DFT results

surface step SiH3N(CH3)2(ads) → N(CH3)2(ads) + SiH3(ads) on Ni/Si-terminated NiSi(111) with a preadsorbed iPr-amd coverage of 1.3 nm⁻², 1.54 nm² cell, iPr-amd: N,N'-diisopropylacetamidinate by harmonic transition-state theory on rev-vdW-DF2 (remark: this method missed its lab check on clean surfaces' barriers; an adsorbed state may be short-lived; only an estimate, as no saddle converged; may be too fast, as any rise to the separated fragments isn't counted) → log10 of the forward rate constant in s⁻¹ at 200 °C 11.5, log10 of the forward rate constant in s⁻¹ at 300 °C 11.8, log10 of the forward rate constant in s⁻¹ at 400 °C 12.0